Simulation summary

TM run on Li4HgN2 (R-3m) finished: volume per atom = 10.8 Å³ per atom
hybrid DFT (HSE06) run on tungsten digermanide (WGe2) (No. 180) (remark: without LO-TO splitting) finished: ω_max(Γ) = 261 cm⁻¹
LDA (VWN) run on MoCrN (No. 129) finished: N(E) within ~0.2 eV of EF = 0.554 states/eV per atom
DFT-PBEsol run on Li4SO3H4 (Pm) finished: hole eff. mass (directional harmonic avg.) = 1.136 m_0, frequency of the highest optical mode at Γ in the computed cell = 3589 cm⁻¹
hybrid DFT (HSE06) run on Rb2WO2F4 (No. 12) finished: E_f = -2.58 eV atom⁻¹
hybrid DFT (HSE06) run on ordered Sn0.5Si0.125Ge0.375 (No. 160) finished: min. optical phonon freq. at Γ (imag. as negative) = 34.42 cm⁻¹
hybrid DFT (HSE06) run on SnPb3O8 (No. 6) finished: computed band gap Eg = 0.84 eV
DFT (r2SCAN) run on TaWNb4 (Cmmm) finished: volume per atom = 17.6 Å³ per atom
rMS-RPBEl run on Zr2GaC (No. 160) finished: N(E) within ~0.2 eV of EF = 0.332 states/eV per atom, Fermi velocity averaged over the Fermi surface = 5.025 10⁵ m/s
hybrid DFT (HSE06) run on Ga3AlInBi3Sb2 (No. 1) finished: alloy formation enthalpy from the C2 parent compounds Ga3Al2Bi3Sb2 and Ga3In2Bi3Sb2 = 0.999 meV/atom
hybrid DFT (HSE06) run on NaAlSi (No. 187) finished: N(E) within ~0.2 eV of EF = 0.166 states/eV per atom, Fermi velocity averaged over the Fermi surface = 5.118 10⁵ m/s
rSCAN run on Ca2ScRuO6 (No. 225) (remark: not the ground state) finished: volume per atom = 12.3 Å³ per atom
DFT-PBEsol run on LaCuGa2Al (No. 119) finished: min. optical phonon freq. at Γ (imag. as negative) = 67.18 cm⁻¹, phonon contribution to the basal-plane electrical resistivity at room temperature = 16.34 μΩ-cm, c-axis ρe-ph at room temperature = 30.53 μΩ-cm, electron-phonon mass enhancement parameter λ = 0.286, 300 K electron mean free path = 11.52 nm
HISS run on lanthanum monogermanide (LaGe) (No. 11) finished: N(E) within ~0.4 eV of EF = 0.586 states/eV per atom
DD-RSH-CAM run on FrRbK2OI2 (No. 107) finished: computed Eg (direct) = 4.117 eV
DFT (LDA) run on CsScS2 (P63/mmc), at 3 GPa finished: volume per atom = 22.9 Å³ per atom
PET-OMAD-S (machine-learned potential) run on Zn2SeTe (P-4m2) finished: E_f = -0.52 eV atom⁻¹
BEEF-vdW run on W2VC2Si (No. 8) (remark: doubtful: it includes the strain energy of another functional's geometry) finished: E_f = 0.11 eV atom⁻¹
hybrid DFT (HSE06) run on LaNbO4 (I41/amd) finished: min. optical phonon freq. at Γ (imag. as negative) = 92.91 cm⁻¹
DFT-PBEsol run on V5NbC2N4 (Amm2), on the lattice of Ta5NbC2N4 finished: N(E) within ~0.4 eV of EF = 0.428 states/eV per atom
DFT (r2SCAN) run on AgBiO2 (No. 12) finished: d_min(Bi–any atom) = 2.134 angstrom
hybrid DFT (HSE06) run on BeCd3Te3Se (No. 160) finished: frequency of the highest optical mode at Γ in the computed cell = 410.1 cm⁻¹, alloy formation enthalpy from the P-43m parent compounds BeCd3Se4 and BeCd3Te4 = 12.78 meV/atom
r2SCAN+rVV10 run on La2CoNiO6 (R-3) finished: volume per atom = 11.2 Å³ per atom
DFT (r2SCAN) run on L12 TiRh3, +3% strain along [001], no Poisson relaxation finished: min. optical phonon freq. at Γ (imag. as negative) = 149.9 cm⁻¹